{"formula": "CrPt₅", "sg": "#189", "xc": "HISS", "remark": "not the ground state", "calculated band-gap energy [eV]": 0.0}
{"formula": "BeZn₂SSe₂", "sg": "#44", "xc": "DFT (r2SCAN)", "calculated band-gap energy [eV]": 2.6}
{"formula": "Y₆AgAu₃In₂", "sg": "#107", "xc": "HSEsol", "calculated band-gap energy [eV]": 0.0}
{"formula": "SnGe₂S₆", "sg": "#15", "case": "lattice parameters set to SnGe₂Se₆ values", "xc": "hybrid DFT (HSE06)", "calculated band-gap energy [eV]": 2.7}
{"formula": "cubic Mg₂Si", "xc": "hybrid DFT (HSE06)", "calculated band-gap energy [eV]": 0.6, "measured": "band gap 0.78 eV (anti-fluorite)"}
{"formula": "zincblende PbTe", "xc": "DFT (PBEsol)", "calculated band-gap energy [eV]": 0.4, "measured": "PbTe (Fm-3m): band gap 0.3 eV (298 K)"}
{"formula": "ordered In₀.₅Al₀.₅N", "sg": "#156", "xc": "hybrid DFT (HSE06)", "calculated band-gap energy [eV]": 2.1, "measured": "In0.5Al0.5N (alloy, wurtzite, P63mc): optical gap 2.56 eV (film, sputtered on sapphire, degenerate n-type 10^20-10^21 cm-3, Burstein-Moss shifted)"}
{"formula": "WCu₂", "sg": "#139", "xc": "HSEsol", "calculated band-gap energy [eV]": 0.0}
{"formula": "GdGa₃O₆", "sg": "#146", "case": "-2.4% [0001] uniaxial strain", "xc": "RS-DDH", "calculated band-gap energy [eV]": 5.0}
{"formula": "Sr2ZnSi", "sg": "Amm2", "xc": "MS2", "calculated band-gap energy [eV]": 0.0}
{"formula": "In₄Sb₃N", "sg": "#215", "xc": "hybrid DFT (HSE06)", "calculated band-gap energy [eV]": 0.0}
{"formula": "Bi₃SbSeTe₅", "sg": "#8", "xc": "rVV10", "remark": "doubtful: the gap is so narrow that the bands may be crossed or inverted", "calculated band-gap energy [eV]": 0.0}